formula; space group; theory; K0 [GPa]; shear modulus of elasticity [GPa]; modulus of elasticity [GPa]
tetragonal CsLuO2; I-42d; DFT (r2SCAN); 45; 16; 43
ZrAuAl; F-43m; DFT (r2SCAN); 128; 60; 156
tetragonal ScZr3Cd4; I4/mmm; DFT (PBE); 87; 26; 72
Cs2TlIrBr6; Fm-3m; DFT (r2SCAN); 21; 9; 24